DFT results

Task: estimate the GGA-PBEsol result for the (110) surface of Mg3PtPd (Cmcm) (8.8 Å film).
Answer: γ_surf 1.25 J m-2

Task: estimate the HSE result for the (110) surface of RuCuZn2 (Fm-3m) (8.3 Å film) (remark: doubtful: it includes the strain energy of another functional's geometry).
Answer: γ_surf 1.50 J m-2

Q: What does HSE give for the (11-20) surface of Au2SnSb (R-3m) (6.1 Å film) (remark: doubtful: it includes the strain energy of another functional's geometry)?
A: The γ_surf is 0.56 J m-2.

Task: estimate the LDA result for the ordered Cd0.8Zn0.2Se(11-20) surface (R3m) (4.2 Å film) (remark: doubtful: it includes the strain energy of another functional's geometry).
Answer: γ_surf 0.36 J m-2

Q: What does PET-OMAD-S (machine-learned potential) give for the (010) surface of HgZnS2 (Pna21) (11.9 Å film)?
A: The γ_surf is 0.31 J m-2.

Task: estimate the PET-OMat-S (machine-learned potential) result for the SrPtAl2(11-20) surface (R-3m) (8.6 Å film).
Answer: γ_surf 1.01 J m-2

Q: What does r²SCAN give for the Mg2MnNi3(10-10) surface (P6_3/mmc) (8.4 Å film)?
A: The γ_surf is 1.65 J m-2.

Q: What does r²SCAN give for the AuAgBiSe3(010) surface (P2_1/m) (6.1 Å film) (remark: doubtful: it includes the strain energy of another functional's geometry)?
A: The γ_surf is 0.28 J m-2.

Q: What does HSE12s give for the YScZnIn(110) surface (F-43m) (10.0 Å film) (remark: doubtful: it includes the strain energy of another functional's geometry)?
A: The γ_surf is 1.12 J m-2.

Task: estimate the HSE result for the ScZrNi2(110) surface (Fm-3m) (8.9 Å film) (remark: doubtful: it includes the strain energy of another functional's geometry).
Answer: γ_surf 1.33 J m-2

Q: What does r²SCAN give for the (10-10) surface of BaMgAu (P-62m) (14.0 Å film)?
A: The γ_surf is 0.60 J m-2.

Task: estimate the HISS result for the (11-20) surface of Cu6InSn (P-6m2) (13.6 Å film) (remark: doubtful: it includes the strain energy of another functional's geometry).
Answer: γ_surf 1.17 J m-2